Calculated properties

r2SCAN run on La3Pd4Ge4 (Immm) finished: min. mode Gruneisen parameter at Γ (wavenumbers over 50 cm⁻¹) = 1.26, −∂ln ω/∂ln V of the highest-frequency phonon at Γ = 1.68, frequency shift per unit pressure of the highest Gamma-point phonon = 3.92 cm⁻¹ per GPa, maximum phonon frequency ω_max at the Gamma point (no NAC) = 227 cm-1, pressure slope dν/dP of the highest-wavenumber Raman band = 3.92 cm⁻¹ per GPa, bulk modulus B under hydrostatic conditions = 97 GPa
HSE06 run on LuSnSbO6 (P312), temperature: 300 finished: c-axis κl at room temperature obtained by solving the BTE at the HSE06 level = 11.75 W m-1 K-1
r2SCAN run on (20-21)-oriented hexagonal Nb2Mn3Al surface (No. 194) finished: E_surf = 2.28 J m⁻²
strained cells' levels (r2SCAN, without spin-orbit coupling) run on BiInTe (Pnma), temperature: 300, bands: hse06, carriers: holes, doping: 19 finished: deformation potential E_def of the valence band = 1.9 eV
r2SCAN run on orthorhombic BiZr4Te3 (No. 59) finished: magnetic moment per atom = 0.00 Bohr magnetons per atom
r2SCANh run on TiTaSbO6 (Cc) finished: εs = 38.8
r2SCAN run on monoclinic K3GaS3 (No. 14) (remark: without LO-TO splitting) finished: highest phonon wavenumber at q = 0 (without LO–TO splitting) = 365 cm-1
r2SCAN run on VFe14Ge (Cmmm) finished: magnetic moment per atom = 2.12 Bohr magnetons per atom
r2SCAN run on (1-10)-oriented triclinic Ni7PtGe8 surface (No. 2), spin polarization neglected (remark: perhaps lowered by a distortion) finished: E_surf = 1.28 J m⁻²
r2SCAN run on Be2Sn2As3P (C2) finished: volume = 21.7 Å^3/atom
r2SCAN, without spin-orbit coupling, at 300 K run on triclinic Na2Mg3Mo4O16 (No. 1) finished: m*_DOS,e = 8.24 m₀, m*_DOS,h = 13.69 m₀
r2SCAN run on (116)-oriented tetragonal TaNi5Cu2 surface (No. 139), spin polarization neglected finished: WF = 4.76 eV
HSE06 run on CuInSiSe4 (I-4) finished: computed smallest direct gap = 2.19 eV, computed Eg^SOC = 2.10 eV
r2SCAN run on hexagonal Lu2Se (No. 194) finished: ΔEf = -1.18 eV atom⁻¹
HSE06 run on rhombohedral LiScS2 (No. 166) finished: computed energy band gap = 2.52 eV
r2SCAN run on SrSmAlO4 (I4mm) finished: r2SCAN-BTE κl ∥ a at room temperature = 7.70 W m-1 K-1, lattice thermal conductivity along the b axis at room temperature (BTE, r2SCAN) = 7.70 W m-1 K-1, phonon thermal conductivity along the c axis at room temperature from r2SCAN Boltzmann transport calculations = 6.03 W m-1 K-1, Λ50 at room temperature (phonon BTE, r2SCAN) = 47.7 nm, lattice contribution to the thermal conductivity at room temperature (directional average, single isotope per element, r2SCAN + BTE) = 7.18 W m-1 K-1, 4ph scattering rate Γ_4ph normalised by the total rate for heat-carrying modes at room temperature (BTE with r2SCAN force constants) = 9.8 %